Relaxed structures from a DFT study of Gd on Ga's site in GaAlSb2 (P-4m2)

They can include metastable forms and reference structures, such as a clean host or a free molecule. Learned potentials proposed many of the starting structures, and made any amorphous part.

A periodic cell (Al12Ga11GdSb24, charge -4), relaxed in HSE06:
48
Lattice="-4.3383 -8.6766 -6.1288 4.3383 -8.6766 6.1288 -8.6766 4.3383 6.1288" pbc="T T T"
Al -2.239 -10.869 -3.109
Al -2.261 -6.479 -3.078
Al -6.455 -6.379 -3.077
Sb -2.199 -13.053 -1.584
Sb -2.139 -8.679 -1.58
Sb -6.453 -8.646 -1.633
Sb -6.458 -4.258 -1.487
Sb -2.123 -4.318 -1.53
Ga -8.603 -8.663 -0.07
Ga -0.086 -13.064 -0.001
Ga -4.312 -8.674 -0.038
Ga -8.628 -4.288 0.026
Ga -4.283 -4.307 0.02
Ga -0.017 -8.695 0.059
Ga 0.007 -4.316 0.063
Sb -0.028 -15.264 1.437
Sb -0.011 -2.06 1.415
Sb 0.015 -10.915 1.51
Sb -4.289 -10.849 1.479
Sb -8.673 -6.504 1.515
Sb -4.276 -6.507 1.517
Sb 0.084 -6.5 1.548
Sb -4.348 -2.242 1.647
Sb -8.727 -2.116 1.559
Al -6.451 -10.875 3.039
Al -6.482 -6.513 3.049
Al -2.15 -10.744 3.105
Al -2.114 -6.653 3.123
Al -2.096 -2.255 3.064
Al -6.548 -2.152 3.11
Sb 0.963 -8.719 4.163
Sb -6.448 -12.96 4.644
Sb -6.606 -8.69 4.57
Sb -2.155 -4.421 4.599
Sb -6.534 -4.347 4.614
Sb -6.511 0.042 4.608
Sb -2.118 -8.712 4.801
Gd 3.641 -8.644 5.402
Ga -4.41 -8.66 6.048
Ga -4.32 -4.355 6.121
Ga 0.012 -4.383 6.126
Ga 1.278 -8.707 6.958
Sb -4.297 -2.152 7.609
Sb -4.338 -6.52 7.659
Sb 0.006 -6.483 7.714
Al -6.466 -6.464 9.242
Al -2.155 -6.427 9.239
Al -6.37 -2.291 9.287

A periodic cell (Al12Ga11GdSb24, charge -3, net moment 1 μB), relaxed in HSE06:
48
Lattice="-4.3383 -8.6766 -6.1288 4.3383 -8.6766 6.1288 -8.6766 4.3383 6.1288" pbc="T T T"
Al -2.235 -10.859 -3.099
Al -2.235 -6.466 -3.072
Al -6.499 -6.391 -3.039
Sb -2.202 -13.056 -1.592
Sb -6.488 -8.676 -1.605
Sb -2.176 -8.671 -1.583
Sb -2.137 -4.279 -1.557
Sb -6.448 -4.253 -1.483
Ga -0.087 -13.098 -0.005
Ga -8.631 -8.671 -0.026
Ga -4.338 -8.679 -0.032
Ga -0.046 -8.691 0.023
Ga -8.593 -4.289 0.047
Ga -4.278 -4.322 0.021
Ga -0.006 -4.249 0.016
Ga -3.014 -0.063 0.824
Sb -0.041 -6.456 1.447
Sb -0.043 -15.253 1.509
Sb -4.29 -10.853 1.478
Sb -0.052 -10.913 1.453
Sb -8.683 -6.505 1.528
Sb -4.314 -6.514 1.518
Sb -0.017 -2.05 1.455
Sb -4.338 -2.248 1.63
Sb -8.715 -2.111 1.551
Al -6.436 -10.865 3.046
Al 2.125 -10.828 3.008
Al -2.166 -10.731 3.116
Al -2.162 -6.644 3.119
Al -6.504 -6.52 3.064
Al -2.116 -2.274 3.082
Al -6.537 -2.152 3.095
Sb 1.127 -8.668 4.12
Sb -6.378 -12.983 4.617
Sb -6.582 -8.693 4.592
Sb -2.176 -4.428 4.618
Sb -6.539 -4.345 4.61
Sb -6.5 0.035 4.603
Sb -2.044 -8.689 4.804
Gd 3.766 -8.623 5.473
Ga -4.36 -8.665 6.037
Ga -4.346 -4.365 6.141
Ga 0.003 -4.388 6.129
Sb -4.312 -2.171 7.65
Sb -4.346 -6.531 7.672
Sb 0.016 -6.512 7.682
Al -6.539 -2.176 9.113
Al -2.137 -6.452 9.206

A periodic cell (Al12Ga11GdSb24, charge +1, net moment 1 μB), relaxed in DD-RSH-CAM:
48
Lattice="-4.3383 -8.6766 -6.1288 4.3383 -8.6766 6.1288 -8.6766 4.3383 6.1288" pbc="T T T"
Al -6.386 -6.535 -3.109
Sb -2.187 -8.611 -1.569
Sb -6.437 -4.35 -1.565
Sb -2.173 -13.007 -1.544
Sb -6.519 -8.652 -1.517
Sb -2.17 -4.254 -1.536
Ga -4.333 -12.973 -0.017
Ga -8.661 -8.622 0.048
Ga -4.331 -8.64 -0.013
Ga -8.567 -4.317 0.006
Ga -4.327 -4.297 0.031
Ga -0.028 -4.449 0.169
Sb 0.045 -15.412 1.405
Sb -0.101 -10.929 1.431
Sb -4.325 -10.804 1.497
Sb -4.345 -6.484 1.53
Sb -0.037 -6.636 1.575
Sb -8.662 -6.457 1.563
Sb -8.66 -2.145 1.559
Sb -4.346 -2.136 1.57
Sb -0.039 -2.18 1.74
Al -6.458 -10.766 3.042
Al 1.982 -10.739 2.981
Al 2.149 -6.468 3.039
Al -10.879 -2.12 3.006
Al -2.195 -10.843 3.068
Al -10.811 -6.483 3.106
Al -6.492 -6.451 3.088
Al -2.216 -6.502 3.096
Al -6.516 -2.101 3.098
Al -2.236 -2.196 3.173
Sb -6.392 -12.859 4.636
Sb -2.22 -8.676 4.605
Sb -6.508 -8.623 4.612
Sb 2.09 -8.568 4.612
Sb -6.486 -4.284 4.62
Sb -6.509 0.096 4.634
Sb -2.211 -4.373 4.663
Gd -8.638 2.616 4.957
Ga -8.688 -8.847 6.101
Ga -0.06 -8.696 6.111
Ga -8.699 -4.385 6.062
Ga -4.359 -8.665 6.168
Ga -4.356 -4.31 6.21
Sb 0.13 -6.498 7.589
Sb -4.336 -6.492 7.742
Sb -4.33 -2.124 7.694
Al -1.96 -6.379 9.126

A periodic cell (Al12Ga11GdSb24), relaxed in DD-RSH-CAM with forces of up to 0.11 eV/Å left:
48
Lattice="-4.3383 -8.6766 -6.1288 4.3383 -8.6766 6.1288 -8.6766 4.3383 6.1288" pbc="T T T"
Gd -4.373 -8.653 -6.052
Al -6.548 -6.462 -3.006
Sb -2.146 -8.661 -1.564
Sb -2.169 -13.061 -1.522
Sb -6.488 -8.678 -1.546
Sb -6.501 -4.305 -1.49
Sb -2.143 -4.276 -1.488
Ga -8.656 -8.687 -0.006
Ga -4.305 -8.659 -0.032
Ga -8.645 -4.32 0.034
Ga -4.32 -4.337 0.018
Sb -4.309 -10.827 1.479
Sb -0.032 -10.838 1.471
Sb -8.672 -6.519 1.526
Sb -4.335 -6.512 1.524
Sb -0.026 -6.515 1.479
Sb -4.33 -2.165 1.529
Sb -8.678 -2.145 1.54
Sb 0.012 -2.418 1.741
Sb 0.022 -14.909 1.751
Al 2.118 -10.888 2.994
Al -6.467 -10.822 2.999
Al -2.172 -10.855 3.051
Al -10.789 -6.548 3.127
Al -6.504 -6.512 3.056
Al -2.17 -6.511 3.055
Al -6.499 -2.166 3.058
Al -2.21 -2.221 3.131
Al -10.784 -2.094 3.14
Sb -6.318 -13.015 4.438
Sb 1.964 -8.688 4.403
Sb -6.519 -8.688 4.57
Sb -2.219 -8.686 4.57
Sb -2.215 -4.383 4.634
Sb -6.508 -4.341 4.577
Sb -6.48 0.003 4.579
Ga -8.686 -8.652 6.098
Ga -4.365 -8.676 6.113
Ga -0.057 -8.698 6.09
Ga -8.672 -4.334 6.111
Ga -0.012 -4.343 6.12
Ga -8.645 -0.019 6.111
Ga -4.372 -4.367 6.156
Sb 0.029 -6.535 7.613
Sb -4.348 -6.535 7.668
Sb -4.34 -2.177 7.651
Al -2.127 -6.539 9.137
Al -6.549 -2.143 9.124

A periodic cell (Al12Ga11GdSb24, charge -1, net moment 1 μB), relaxed in DD-RSH-CAM with forces of up to 0.14 eV/Å left:
48
Lattice="-4.3383 -8.6766 -6.1288 4.3383 -8.6766 6.1288 -8.6766 4.3383 6.1288" pbc="T T T"
Al -6.367 -6.282 -2.99
Sb -2.122 -13.07 -1.572
Sb -6.413 -8.662 -1.622
Sb -2.124 -8.7 -1.589
Sb -2.13 -4.302 -1.535
Sb -6.538 -4.224 -1.414
Ga -8.612 -8.687 -0.074
Ga -8.855 -4.336 -0.075
Ga -4.249 -13.044 0.008
Ga -4.268 -8.701 -0.027
Ga -4.287 -4.334 0.005
Gd -1.887 -0.006 1.223
Sb 0.11 -15.194 1.495
Sb -4.333 -10.862 1.512
Sb 0.017 -10.885 1.459
Sb -8.639 -6.514 1.47
Sb -4.313 -6.527 1.499
Sb 0.024 -6.528 1.467
Sb -8.664 -2.199 1.523
Sb 0.092 -2.206 1.509
Sb -4.276 -2.21 1.572
Al -2.136 -10.869 3.006
Al -10.796 -6.563 3.046
Al -6.488 -6.529 3.033
Al -2.131 -6.522 3.019
Al -6.469 -10.995 3.121
Al -2.058 -2.39 3.146
Al -6.485 -2.159 3.057
Al -10.815 -2.133 3.088
Sb 2.351 -8.677 4.392
Sb -6.483 -8.721 4.53
Sb -2.23 -8.7 4.527
Sb -6.478 -4.351 4.565
Sb -6.473 0.026 4.55
Sb -2.154 -4.472 4.703
Sb -6.834 -13.026 4.774
Ga -0.005 -8.705 5.886
Ga -8.641 -8.721 6.093
Ga -4.357 -8.698 6.131
Ga -8.653 -4.367 6.099
Ga -8.64 -0.002 6.119
Ga -4.363 -4.372 6.179
Sb -4.259 -2.154 7.624
Sb -4.274 -6.549 7.678
Sb 0.07 -6.507 7.691
Al -6.507 -6.526 9.124
Al -6.474 -2.174 9.091
Al -2.107 -6.388 9.265

A periodic cell (Al12Ga11GdSb24, charge +2), relaxed in DD-RSH-CAM with forces of up to 0.16 eV/Å left:
48
Lattice="-4.3383 -8.6766 -6.1288 4.3383 -8.6766 6.1288 -8.6766 4.3383 6.1288" pbc="T T T"
Al -6.391 -6.557 -3.119
Sb -2.189 -8.612 -1.564
Sb -6.425 -4.353 -1.569
Sb -2.183 -13.014 -1.544
Sb -6.527 -8.651 -1.496
Sb -2.181 -4.249 -1.546
Ga -4.335 -12.967 -0.016
Ga -4.331 -8.628 -0.017
Ga -8.545 -4.309 0.008
Ga -4.324 -4.286 0.027
Ga -8.665 -8.617 0.068
Ga -0.043 -4.451 0.12
Sb 0.04 -15.418 1.388
Sb -0.087 -10.921 1.434
Sb -4.314 -10.792 1.492
Sb -4.358 -6.469 1.53
Sb -0.045 -6.619 1.58
Sb -8.657 -6.443 1.573
Sb -8.648 -2.127 1.563
Sb -4.356 -2.126 1.579
Sb -0.057 -2.216 1.78
Al -6.44 -10.766 3.042
Al 1.993 -10.735 2.989
Al 2.145 -6.475 3.034
Al -10.874 -2.136 2.987
Al -2.185 -10.844 3.057
Al -10.805 -6.479 3.104
Al -2.228 -6.498 3.088
Al -6.491 -6.44 3.094
Al -6.516 -2.094 3.113
Al -2.263 -2.198 3.192
Sb -2.224 -8.674 4.61
Sb -6.502 -8.62 4.616
Sb 2.073 -8.561 4.637
Sb -6.475 -4.279 4.638
Sb -6.386 -12.834 4.672
Sb -2.218 -4.387 4.683
Sb -6.511 0.111 4.654
Gd -8.631 2.694 5.014
Ga -8.687 -8.842 6.07
Ga -0.079 -8.684 6.12
Ga -8.696 -4.37 6.053
Ga -4.36 -8.646 6.171
Ga -4.353 -4.295 6.228
Sb 0.112 -6.483 7.611
Sb -4.323 -2.115 7.72
Sb -4.33 -6.484 7.773
Al -1.973 -6.375 9.15

A periodic cell (Al12Ga11GdSb24, charge -2), relaxed in DD-RSH-CAM:
48
Lattice="-4.3383 -8.6766 -6.1288 4.3383 -8.6766 6.1288 -8.6766 4.3383 6.1288" pbc="T T T"
Al -2.23 -10.868 -3.128
Al -2.213 -6.462 -3.073
Al -6.57 -6.378 -3.009
Sb -2.225 -13.061 -1.617
Sb -6.487 -8.685 -1.624
Sb -2.188 -8.68 -1.599
Sb -2.154 -4.278 -1.571
Sb -6.457 -4.243 -1.471
Ga -0.08 -13.01 -0.058
Ga -8.619 -8.685 -0.023
Ga -4.345 -8.682 -0.033
Ga -0.039 -8.68 -0.012
Ga -4.282 -4.34 0.021
Ga -8.587 -4.296 0.067
Ga -2.956 -0.076 0.911
Sb -4.289 -10.853 1.493
Sb -0.087 -10.87 1.465
Sb -8.676 -6.519 1.53
Sb -4.31 -6.525 1.53
Sb -0.072 -6.48 1.461
Sb -8.714 -2.109 1.546
Sb -0.051 -2.149 1.471
Sb -0.071 -15.066 1.597
Sb -4.359 -2.248 1.607
Al -6.439 -10.87 3.042
Al -2.183 -10.713 3.146
Al -2.174 -6.668 3.147
Al -6.497 -6.528 3.061
Al -2.163 -2.3 3.091
Al -6.54 -2.165 3.087
Sb 1.278 -8.679 4.212
Sb -6.334 -13.021 4.576
Sb -6.546 -8.701 4.587
Sb -6.528 -4.351 4.598
Sb -2.187 -4.444 4.624
Sb -6.485 0.014 4.597
Sb -1.97 -8.691 4.84
Gd 3.916 -8.518 5.661
Ga -4.313 -8.672 6.028
Ga -4.349 -4.378 6.149
Ga -0.006 -4.38 6.129
Ga -8.681 0.031 6.101
Sb -4.349 -6.549 7.671
Sb -0.002 -6.528 7.65
Sb -4.314 -2.184 7.656
Al -6.567 -6.486 9.103
Al -6.555 -2.2 9.083
Al -2.138 -6.495 9.181

A periodic cell (Al12Ga11GdSb24, charge -4), relaxed in DD-RSH-CAM:
48
Lattice="-4.3383 -8.6766 -6.1288 4.3383 -8.6766 6.1288 -8.6766 4.3383 6.1288" pbc="T T T"
Al -2.231 -10.869 -3.106
Al -2.258 -6.482 -3.074
Al -6.459 -6.38 -3.081
Sb -2.205 -13.058 -1.597
Sb -2.131 -8.681 -1.579
Sb -6.46 -8.645 -1.642
Sb -6.452 -4.26 -1.497
Sb -2.128 -4.313 -1.542
Ga -8.604 -8.665 -0.069
Ga -0.087 -13.073 -0.004
Ga -4.314 -8.673 -0.042
Ga -8.618 -4.288 0.028
Ga -4.282 -4.308 0.022
Ga -0.012 -8.699 0.067
Ga 0.006 -4.31 0.061
Sb -0.027 -15.272 1.443
Sb -0.009 -2.054 1.426
Sb 0.01 -10.926 1.521
Sb -4.282 -10.846 1.483
Sb -8.671 -6.506 1.517
Sb -4.275 -6.51 1.526
Sb 0.076 -6.494 1.556
Sb -8.726 -2.116 1.565
Sb -4.358 -2.242 1.654
Al -6.445 -10.871 3.036
Al -6.482 -6.513 3.048
Al -2.149 -10.74 3.112
Al -2.114 -6.658 3.133
Al -2.101 -2.256 3.064
Al -6.553 -2.15 3.114
Sb 0.952 -8.713 4.148
Sb -6.439 -12.954 4.641
Sb -6.601 -8.687 4.564
Sb -2.151 -4.42 4.593
Sb -6.537 -4.349 4.606
Sb -6.51 0.042 4.605
Sb -2.102 -8.713 4.815
Gd 3.64 -8.646 5.387
Ga -4.408 -8.66 6.051
Ga -4.322 -4.354 6.116
Ga 0.013 -4.385 6.128
Ga 1.267 -8.709 6.956
Sb -4.291 -2.155 7.614
Sb -4.338 -6.514 7.664
Sb -0.004 -6.486 7.72
Al -6.468 -6.46 9.236
Al -2.16 -6.426 9.244
Al -6.373 -2.288 9.273

A periodic cell (Al12Ga11GdSb24, charge -3, net moment 1 μB), relaxed in DD-RSH-CAM with forces of up to 0.13 eV/Å left:
48
Lattice="-4.3383 -8.6766 -6.1288 4.3383 -8.6766 6.1288 -8.6766 4.3383 6.1288" pbc="T T T"
Al -2.242 -10.858 -3.103
Al -2.24 -6.467 -3.073
Al -6.502 -6.387 -3.043
Sb -2.201 -13.056 -1.601
Sb -6.488 -8.675 -1.622
Sb -2.174 -8.672 -1.59
Sb -2.133 -4.278 -1.566
Sb -6.447 -4.247 -1.49
Ga -0.087 -13.11 -0.004
Ga -8.627 -8.673 -0.028
Ga -4.339 -8.679 -0.036
Ga -0.046 -8.692 0.028
Ga -4.274 -4.321 0.019
Ga -0.005 -4.237 0.019
Ga -8.59 -4.289 0.053
Ga -3.013 -0.067 0.827
Sb -0.022 -2.021 1.446
Sb -0.047 -15.278 1.506
Sb -4.286 -10.853 1.483
Sb -0.051 -10.92 1.461
Sb -8.687 -6.508 1.535
Sb -4.311 -6.514 1.525
Sb -0.041 -6.452 1.455
Sb -4.346 -2.248 1.637
Sb -8.719 -2.106 1.556
Al -6.434 -10.867 3.048
Al 2.128 -10.822 3.013
Al -2.164 -10.722 3.122
Al -2.159 -6.654 3.126
Al -6.503 -6.519 3.063
Al -2.114 -2.279 3.079
Al -6.544 -2.15 3.099
Sb 1.11 -8.668 4.118
Sb -6.378 -12.982 4.622
Sb -6.58 -8.693 4.587
Sb -2.177 -4.435 4.612
Sb -6.541 -4.346 4.605
Sb -6.5 0.037 4.601
Sb -2.022 -8.69 4.824
Gd 3.768 -8.615 5.435
Ga -4.355 -8.664 6.036
Ga -4.346 -4.365 6.142
Ga 0.005 -4.391 6.129
Sb -4.346 -6.532 7.678
Sb 0.007 -6.519 7.684
Sb -4.31 -2.17 7.657
Al -6.535 -2.181 9.117
Al -2.142 -6.45 9.21
